FO2V (Cc)
functional: r2SCAN meta-GGA
maximum phonon wavenumber: 1068 cm-1
highest LO phonon frequency at Γ: 1049 cm-1
phonon band center: 394 cm-1
equivalent Debye temperature for the first phonon frequency moment: 755 K
largest frequency gap in the phonon band structure: 31 cm-1
zero-point energy: 73.2 meV per atom